Calculated properties

## triclinic CaAg(SO<sub>4</sub>)<sub>2</sub> (P-1, triclinic)
hybrid DFT (HSE06) results
calculated bandgap energy: 2.13 eV

## La4Pt2In5 (P2/m)
DFT (r2SCAN) results
abs. cross section per particle volume (small sphere in water, 400–700 nm): 20 μm²/μm³
abs. cross section per particle volume (small sphere in water, 700–1350 nm): 5.5 μm²/μm³